Mg2Pb (space group P-3m1), (10-10) surface, 11.7 Å film | r2SCAN | DOS near EF (about ±0.2 eV) 0.357 states/eV per atom
LaNi2Si(11-20) slab (space group R-3m), 4.0 Å thick | PBEsol | DOS near EF (about ±0.2 eV) 0.953 states/eV per atom
NbWS4 (space group Pmmn), 2D sheet, 2 layers thick | PBE+D3(BJ) | DOS near EF (about ±0.2 eV) 0.456 states/eV per atom
Zr3Ti2N5 (space group C2/m) | PBEsol | DOS near EF (about ±0.2 eV) 0.400 states/eV per atom
ε-Cu3Sn (space group Pmmn), (100) surface, 8.5 Å film | LDA (VWN) | DOS near EF (about ±0.2 eV) 0.319 states/eV per atom
Li6AgZn (space group R-3m) | r2SCAN | DOS near EF (about ±0.2 eV) 0.410 states/eV per atom
orthorhombic TiNiSi (space group Pnma), (100) surface, 12.2 Å film | PBE | DOS near EF (about ±0.2 eV) 0.569 states/eV per atom
Li2CuO2(010) slab (space group Immm), 5.4 Å thick | LDA | DOS near EF (about ±0.2 eV) 0.190 states/eV per atom | spin polarization near the Fermi level 3.45 % | max. atomic spin moment ms 0.510 Bohr magnetons
Ta2VC3 (space group C2/c), (010) surface, 13.9 Å film | PBE | DOS near EF (about ±0.2 eV) 0.411 states/eV per atom
AuTlSe2(100) slab (space group I-4m2), 9.2 Å thick | LDA | DOS near EF (about ±0.2 eV) 0.405 states/eV per atom
Y3Ag2, film, in (100) orientation,, ≈8 Å thick, Ag → Cu substitution at the outermost Ag sites | LDA | DOS near EF (about ±0.2 eV) 1.389 states/eV per atom
fluorite-type Al2Cu (space group Fm-3m), (111) surface, 6.6 Å film | WC | DOS near EF (about ±0.2 eV) 0.550 states/eV per atom
C40 TaSi2 (space group P6222) | LDA | DOS near EF (about ±0.2 eV) 0.365 states/eV per atom
IrO2, film, in (100) orientation,, ≈9 Å thick, O → S substitution at the outermost O sites | PBEsol | DOS near EF (about ±0.2 eV) 0.521 states/eV per atom
MoC, film, in (11-20) orientation,, ≈7 Å thick, C → P substitution at the outermost C sites | PBE | DOS near EF (about ±0.2 eV) 0.551 states/eV per atom
CoPd(11-20) slab (space group P-6m2), 6.6 Å thick | PBEsol | DOS near EF (about ±0.2 eV) 1.364 states/eV per atom | spin polarization near the Fermi level -72.87 % | max. atomic spin moment ms 1.977 Bohr magnetons
PtNiSi2 (space group Pmn21) | PW91 | DOS near EF (about ±0.2 eV) 0.272 states/eV per atom
RuRh2CoAl4(110) slab (space group P4mm), 4.2 Å thick | r2SCAN | DOS near EF (about ±0.2 eV) 0.798 states/eV per atom
BaNiS2 (space group P4/nmm), (100) surface, 8.7 Å film | PBEsol | DOS near EF (about ±0.2 eV) 0.691 states/eV per atom
PdNiGeSi(100) slab (space group Pmn21), 10.3 Å thick | PBE | DOS near EF (about ±0.2 eV) 0.364 states/eV per atom
pyrite-type SiP2(001) slab (space group Pa-3), 8.5 Å thick | optB86b-vdW | DOS near EF (about ±0.2 eV) 0.082 states/eV per atom
CoFe(010) slab (space group Cmmm), 11.9 Å thick | PBEsol | DOS near EF (about ±0.2 eV) 0.920 states/eV per atom | spin polarization near the Fermi level -64.60 % | max. atomic spin moment ms 2.820 Bohr magnetons
PtNiGe2(100) slab (space group Pmn21), 5.4 Å thick | r²SCAN+rVV10 | DOS near EF (about ±0.2 eV) 0.522 states/eV per atom
Ti2VCN2(010) slab (space group Immm), 6.2 Å thick | LDA | DOS near EF (about ±0.2 eV) 0.430 states/eV per atom